First-principles data

Calculations on Si at the [1-10] Σ19 (116) symmetric tilt grain boundary in bcc Mo (substitutional at a Mo site 1.9 Å from the GB plane, one solute per 0.61 nm²) with DFT-r2SCAN (remark: this method missed its lab check) yield a solute segregation energy, referenced to a substitutional site in bulk Mo (negative values favour segregation) of -0.59 eV.